{"compound": "GeAs2", "space_group": "Pbam, #55", "system": "2D slab, 2 layers", "method": "r²SCAN+D3(BJ)-ATM", "ionization potential [eV]": 5.1}
{"compound": "Ga7P3As4", "space_group": "Imm2, #44", "system": "Ga-site Sn (site 4 of 7), 1 in 14", "method": "r²SCAN", "theoretical widest gap near the Fermi level [eV]": 1.015, "theoretical gap between filled and empty levels [eV]": 0.000}
{"compound": "Ti2Rh", "space_group": "I4/mmm, #139", "method": "r²SCAN", "density of states within about 0.2 eV of the Fermi level [states/eV per atom]": 0.433, "mean Fermi velocity [10⁵ m/s]": 4.308}
{"compound": "MgZn2O3", "space_group": "P3m1, #156", "system": "Zn-site Ag (site 4 of 4), 1 in 16", "method": "r²SCAN+rVV10", "substitution energy [eV]": 4.2}
{"compound": "Ni3P", "space_group": "Cmcm", "system": "(001) surface, 16.4 Å film", "method": "OFR2", "work function [eV]": 4.1}
{"compound": "CaWO4", "space_group": "I41/a", "system": "(101) surface, 14.2 Å film", "method": "GGA-PBEsol", "electron affinity [eV]": 2.0}
{"compound": "Al7P4As3", "space_group": "Cm", "method": "HSE", "theoretical widest gap near the Fermi level [eV]": 2.082, "theoretical gap between filled and empty levels [eV]": 2.082}
{"compound": "Ti4Nb3Pt2", "space_group": "P-3m1, #164", "method": "PET-OMat-S (machine-learned potential)", "elastic constant C44 [GPa]": 75.98, "Poisson's ratio (Hill average)": 0.320, "longitudinal speed of sound in a polycrystal [km/s]": 5.153, "transverse speed of sound in a polycrystal [km/s]": 2.651, "elastic Debye temperature [K]": 347.5}